Computed values

formula	method	remark	result
tetragonal NbAs(001) deposited on δ-Ni₂Si(001)	r2SCAN+rVV10	the work of separation and contact potential missed their lab checks	work of separation 2.28 J/m²; Φ(NbAs) − Φ(Ni₂Si) -0.27 eV
cubic YNiBi(110) deposited on cubic C(110)	r2SCAN+rVV10	-	work of separation 2.83 J/m²; dipole-induced potential shift at the interface -1.64 eV
pyrite-type PdSb₂(111) deposited on hexagonal Pt₂B(0001)	r2SCAN+rVV10	the work of separation and contact potential missed their lab checks	work of separation 2.39 J/m²
monoclinic NbTe₂(201̄) deposited on cubic Si(111)	r2SCAN+rVV10	this method failed a lab check: work of separation	work of separation 1.23 J/m²
post-perovskite CaPtO₃(001) deposited on rhombohedral RbTmO₂(0001)	r2SCAN+rVV10	-	work of separation 1.05 J/m²; dipole-induced potential shift at the interface 3.21 eV
Fm-3m Co(100) on Cmc21 Bi2SiO5(100)	r2SCAN+rVV10	this method failed a lab check: work of separation	work of separation 1.79 J/m²
tetragonal InGaAs₂(100) [zincblende (110)] deposited on SiO₂(100) (I4̄2d)	r2SCAN+rVV10	-	work of separation 0.48 J/m²; dipole-induced potential shift at the interface -0.38 eV
tetragonal MgF₂(100) deposited on trigonal SiO₂(011̄1)	r2SCAN+rVV10	-	work of separation 1.03 J/m²; dipole-induced potential shift at the interface 0.70 eV
F-43m CdTe(111)B on P-421m BaTe3(100)	r2SCAN+rVV10	-	work of separation 0.61 J/m²; minimum interfacial distance 2.78 angstrom; dipole-induced potential shift at the interface 0.29 eV
CsCl-type YbPd(111) deposited on trigonal SrMg₂Sb₂(0001)	r2SCAN+rVV10	this method failed a lab check: work of separation	work of separation 1.72 J/m²
monoclinic Ni₃Sn₄(100) deposited on α-SnWO₄(100)	r2SCAN+rVV10	this method failed a lab check: work of separation	work of separation 0.55 J/m²
chalcopyrite CuInTe₂(001) deposited on cubic InAs(100), fit 2	r2SCAN+rVV10	-	work of separation 1.48 J/m²; dipole-induced energy shift at the interface -0.10 eV
cubic Ca(110) deposited on trigonal GeO₂(101̄0)	r2SCAN+rVV10	this method failed a lab check: work of separation	work of separation 3.18 J/m²
tetragonal ZnSnAs₂(101) deposited on orthorhombic Zn₂SnO₄(001) [spinel (100)]	r2SCAN+rVV10	-	work of separation 0.87 J/m²; dipole-induced potential shift at the interface 1.27 eV
Pt(111) on LiGaO2(100) (β-NaFeO2 structure)	r2SCAN+rVV10	this method failed a lab check: a work of adhesion's change between two substrates	work of separation 1.20 J/m²; work of adhesion (capped at twice the metal surface energy) 1.20 J/m²; wetting angle 116 °
R3c BiAlO3(11-20) on F-43m AlSb(110)	r2SCAN+rVV10	-	work of separation 1.24 J/m²; dipole-induced potential shift at the interface -1.71 eV